{"formula": "α-aluminium oxide", "sg": "R-3c", "case": "N_{O}–Ga_{Al} complex, charge 0, spin 1/2, about C1 symmetry, nucleus: Al with 5 O at 1.86 to 2.00 Å and 1 N at 1.89 Å, 1.89 Å from the atom with the most spin", "xc": "DD-PBE0 on HSE06 geometries", "remark": "the isotropic part lacks core polarization", "²⁷Al Fermi contact coupling A_iso [MHz]": -22.7, "²⁷Al dipolar hyperfine coupling b (A_∥ = a_iso + 2b) [MHz]": 1.48}